First-principles data

Calculations on BaIn2Bi in Cmcm with r2SCAN+rVV10 yield a theoretical density of 7.06 g/cm^3, an energy relative to competing phases of 50 meV atom⁻¹, a cohesive energy per atom of 3.10 eV/atom and a total DOS at the Fermi energy of 0.39 per eV per atom. With r²SCAN, we obtain for Ca2BeN2 in I4/mmm a theoretical density of 2.69 g/cm^3, an energy relative to competing phases of -31 meV atom⁻¹ and a cohesive energy per atom of 4.65 eV/atom.